Simulation summary

PtNiCo₂Zr₈ (P422)
functional: PET-OMat-S (machine-learned potential)
shear modulus (Hill average): 21.53 GPa
Young's modulus (Hill average): 60.83 GPa
elastic constant C11: 152.4 GPa
elastic constant C12: 130.0 GPa
elastic constant C13: 89.21 GPa
elastic constant C33: 138.6 GPa

Nb2AlN (P63/mmc)
functional: hybrid DFT (HSE06)
density of states within about 0.2 eV of the Fermi level: 0.215 states/eV per atom

PbZnAg₂S₄ (I4̄)
functional: DFT (LDA)
remark: doubtful: it includes the strain energy of another functional's geometry
energy of formation: -0.32 eV/atom

SnAu₂BaSe₄ (I222)
functional: PET-MAD-S 1.6 (machine-learned potential)
lowest optical phonon at the zone centre (negative if imaginary): 23.58 cm⁻¹
mean lattice thermal conductivity at 300 K: 0.678 W/(m K)
mean lattice thermal conductivity at 300 K with a single isotope of each element: 0.680 W/(m K)

NiCu2Ag2 (Cm)
functional: DFT (LDA)
remark: doubtful: it includes the strain energy of another functional's geometry
energy of formation: 0.16 eV/atom

PbSnCd₂PSb₃ (P1)
functional: hybrid DFT (HSE06)
energy of mixing from Cd2Sn2PSb3 and Cd2Pb2PSb3 in the C2 structure: 0.157 meV/atom

BiCa₄Se₂I (I4/mmm), constrained to the Ca₄BiTe₂I lattice
functional: DFT (r2SCAN)
mean distance to the nearest neighbour: 3.164 Å
mean distance from the Se site to its 6 nearest neighbours: 3.228 Å

SrZrPd2 (P4/mmm)
functional: rMS-RPBEl
remark: doubtful
mean Fermi velocity: 4.140 10⁵ m/s

Ga₂InScN₄ (C2/m)
functional: DFT-PBEsol
lowest optical phonon at the zone centre (negative if imaginary): 123.3 cm⁻¹
mean lattice thermal conductivity at 300 K: 7.262 W/(m K)
mean lattice thermal conductivity at 300 K with a single isotope of each element: 7.279 W/(m K)

Hg2Mn2S3Te (Pm)
functional: DFT (r2SCAN)
volume: 24.9 Å³/atom

CaNbOsGa (F-43m)
functional: PET-MAD-S 1.6+D3(BJ) (machine-learned potential)
bulk modulus: 162 GPa

AgAuCaBa (F4̄3m)
functional: PET-OMat-S (machine-learned potential)
longitudinal speed of sound in a polycrystal: 2.538 km/s
transverse speed of sound in a polycrystal: 1.044 km/s
elastic Debye temperature: 113.5 K

AuRhLa₂C (P4/mmm)
functional: DFT (r2SCAN)
resistivity times mean free path, ρλ (along c): 15.53 10⁻¹⁶ Ω m²

CdK₂GeSe₄ (I4̄)
functional: r2SCAN+SOC
hole mass (harmonic mean over directions): 0.702 m_e

AlP (P4₂/mnm), uniaxial ε_[001] = +3%, ε_⊥ = 0
functional: GFN1-xTB (tight binding)
energy relative to the unstrained cell: 7.381 meV/atom
uniaxial stress, positive in tension: 3.448 GPa

rhombohedral NbKO₃ (R3m), biaxial ε_∥ = +1%, (112̄0) plane
functional: DFT-PBEsol
energy relative to the unstrained cell: 1.934 meV/atom
mean in-plane stress, positive in tension: 2.354 GPa

InLuKCsCl₆ (R3), constrained to the CsKScInCl₆ lattice
functional: r2SCAN+D3(BJ)
mean electronic relative permittivity: 3.016
long-wavelength refractive index (mean over directions): 1.737
birefringence (extraordinary less ordinary index): -0.028

AgHg2GaS4 (I-42m), +1% biaxial strain in the (001) plane
functional: HISS+SOC
lowest optical phonon at the zone centre (negative if imaginary): 32.50 cm⁻¹

Mg2Zn2SSe3 (P3m1)
functional: hybrid DFT (HSE06)
volume: 23.9 Å³/atom

PdRhTi₄ (P4/mmm), ε_biax = -3% in the (001) plane, all other strains zero
functional: hybrid DFT (HSE06)
density of states within about 0.2 eV of the Fermi level: 0.399 states/eV per atom
energy relative to the unstrained cell: 35.47 meV/atom
mean in-plane stress, positive in tension: -13.21 GPa

Rb2PdO2 (Cmc21)
functional: HLE17
mean electron mass: 4.23 m_e

CaRbH₂F (P4/mmm), uniaxial ε_[100] = +1.6%, ε_⊥ = 0
functional: hybrid DFT (HSE06)
computed smallest direct gap: 4.253 eV

BiGa₂AgSe₂ (I4̄m2)
functional: DFT-PBEsol
remark: metallic, and in good metals electrons carry most of the heat; the lattice part leaves out scattering by electrons, so may be too high
mean lattice thermal conductivity at 300 K: 1.662 W/(m K)
lattice thermal conductivity across the c axis at 300 K: 1.923 W/(m K)
mean lattice thermal conductivity at 300 K with a single isotope of each element: 1.669 W/(m K)

In₆N₃PAs₂ (P31m), 4 GPa
functional: r2SCAN+D3(BJ)-ATM
density of states within about 0.4 eV of the Fermi level: 0.121 states/eV per atom

AlCuNiTi (F4̄3m), 8 GPa
functional: optB88-vdW
remark: without LO-TO splitting
top optical phonon: 320 cm-1

Heusler AlCo₂Ti (Fm3̄m), biaxial ε_∥ = +3.6%, (001) plane
functional: hybrid DFT (HSE06)
remark: doubtful
computed band gap: 0.00 eV

MoNb₃CN₂ (Imm2)
functional: DFT-PBEsol
phonon-limited resistivity at 300 K: 31.4 μΩ cm

Sc2HfO5 (C2/c)
functional: HLE16
remark: doubtful
hole mass (harmonic mean over directions): 2.734 m_e

RbKTl2In4Te4 (C2/m), on the lattice of RbKTl2Au4Te4
functional: hybrid DFT (HSE06)
computed smallest direct gap: 0.388 eV

Mo₂Hf₂CN₃ (P4/mmm)
functional: PBEsol+DMFT
largest lasting moment of a d shell in the paramagnet: 0.236 μB
largest instantaneous moment of a d shell: 1.704 μB
mass enhancement of the quasiparticles: 1.209

ScZr3Ge2 (P-4m2)
functional: DFT-PBEsol
energy of formation: -0.71 eV/atom

Al₆FeMn₃ (Amm2)
functional: AM05
remark: doubtful: it includes the strain energy of another functional's geometry
energy of formation: -0.25 eV/atom